Calculated properties

We ran ωB97X-D3(BJ) on gaseous Mo(CO)4(NH3)⁺ (doublet, cation of: amminetetracarbonylmolybdenum) and found that its q_Hirshfeld(Mo) is 0.45 e, its least positive net Hirshfeld charge on one coordinated CO is 0.05 e, its Hirshfeld charge of the most positive CO ligand is 0.08 e, its Hirshfeld ligand charge q(NH₃) is 0.31 e, its Mo Hirshfeld spin population is 0.73 and its minimum stockholder (Hirshfeld) spin population summed over C and O of one carbonyl ligand is 0.01. When gaseous MoEtCl (name: chloro(ethyl)molybdenum) is calculated with ωB97X-D3(BJ), the q_Hirshfeld(Mo) is 0.41 e, the total Hirshfeld charge of the C₂H₅ ligand is -0.10 e, the q_Hirshfeld(Cl) is -0.32 e, the Mo Hirshfeld spin population is 3.69, the Hirshfeld spin population summed over the atoms of the ethyl ligand is 0.19 and the Cl Hirshfeld spin population is 0.12.